At the HSE06 hybrid DFT level, CuC3N3H4Cl [P-1] shows a theoretical band gap Eg of 3.78 eV. According to HSE06+D3, LiAlTeSe [Cc] has a theoretical band gap Eg of 3.17 eV. According to DD-r2SCANH with spin-orbit coupling, K4ZrO4 [P-1] has a theoretical band gap Eg of 6.46 eV. At the HSE06 hybrid DFT level, RhGeTe [Pbca] shows a theoretical band gap Eg of 0.66 eV.